AgLaOTe (space group P3m1) / HSEsol / calculated lowest direct bandgap 0.256 eV